orthorhombic scandium silicide Sc2Si3(100) (space group Fdd2, No. 43), 9.0 Å slab
functional: N12-SX
electronic DOS in a window of about ±0.2 eV centered on the Fermi energy: 0.361 states/eV per atom